Simulation summary

When CaIrAl2 (space group Cmcm, no. 63) is calculated with a calculation of the electrons' pair interaction (RPA screening on LDA's bands), the screened Coulomb parameter N(EF)⟨W⟩_FS is 0.25.